transition-state theory on optB88-vdW//r²SCAN+rVV10 run on pristine (100) surface of TiN, reaction [C4H9S]* + Mo(MeCp)(CO)2(NO) → [C4H9S]Mo(MeCp)(CO)(NO)* + CO (Mo(MeCp)(CO)2(NO) = dicarbonyl(methylcyclopentadienyl)(nitrosyl)molybdenum) at a full inhibitor layer of butanethiol (bound by BuSH → C4H9S* + ½ H2; 5.6 per nm²), less one molecule per cell,, 1.78 nm² supercell, gas pressure 10 Pa (remark: not checked against measurements; an unconfirmed saddle; other bonds change too; the reference layer relaxed to a lower form; with estimated vibrations) finished: log10 of the net rate per site in s⁻¹ at 150 °C, ignoring competing reactions = -22.7, log10 of the net rate per site in s⁻¹ at 250 °C, ignoring competing reactions = -19.0, log10 of the net rate per site in s⁻¹ at 350 °C, ignoring competing reactions = -16.5